Calculated properties

Sr₄Ca₂SnGeSe₈ [C2/m, no. 12]
functional: PET-OMat-S (machine-learned potential)
volume: 28.8 Å3/atom

TiRu₂Ni [P4/mmm, no. 123]
functional: BEEF-vdW
electronic DOS in a window of about ±0.2 eV centered on the Fermi energy: 1.034 states/eV per atom
average electron speed at the Fermi level: 3.777 10⁵ m/s
modulus of rigidity (Hill average): 99.45 GPa
Hill Young's modulus E_H: 259.5 GPa
elastic constant C11: 320.5 GPa
elastic constant C12: 161.2 GPa